DFT results

DFT (r2SCAN) run on Nb5Ga13 [Cmmm], r2SCAN structure, axes c < a < b finished: mean Fermi velocity = 4.60 ×10⁵ m/s
LAK run on CaIn [I4/mmm], r2SCAN lattice parameters and atomic positions finished: ballistic conductance per area (across the (001) plane) = 0.504 ×10¹⁵ S/m², ballistic conductance per area (across the (100) plane) = 0.217 ×10¹⁵ S/m², ballistic conductance per area (across the (110) plane) = 0.234 ×10¹⁵ S/m², ballistic conductance per area (across the (101) plane) = 0.414 ×10¹⁵ S/m², ballistic conductance per area (across the (111) plane) = 0.373 ×10¹⁵ S/m²